Q: What does DFT (r2SCAN) give for Ru₃ZrSc₂ (space group P3̄m1)?
A: The ρ is 8.07 g/cc, the E_hull (compound itself excluded from the hull) is 0 meV atom⁻¹ and the electronic DOS g(EF) is 0.52 per eV per atom.

Q: What does HSE06+D3 give for AlNaGe₃ (space group Pnma)?
A: The ρ is 4.36 g/cc and the E_hull (compound itself excluded from the hull) is 66 meV atom⁻¹.

Task: estimate the DFT (r2SCAN) result for MoSi2 (space group P6222).
Answer: ρ 6.32 g/cc and energy of cohesion 5.44 eV atom⁻¹
Experiment gives MoSi2 (tetragonal, I4/mmm) a density of 6.2 g/cm³ (293 K).

Task: estimate the r²SCAN+rVV10 result for Ta₃Hg₂Se₆ (space group Pc).
Answer: ρ 9.08 g/cc, E_hull (compound itself excluded from the hull) 11 meV atom⁻¹, energy of cohesion 4.64 eV atom⁻¹ and electronic DOS g(EF) 0.48 per eV per atom